Calculated properties

1. anatase (titania), Cu substitutional on Ti, charge -2, spin 1/2, about C2v symmetry, nucleus: Ti with 6 O at 1.85 to 2.01 Å, 3.72 Å from the atom with the most spin, mean of 2 alike: HSE (remark: not checked against measurements) quadrupole coupling eQVzz/h of ⁴⁷Ti -15.6 MHz, field-gradient asymmetry η 0.50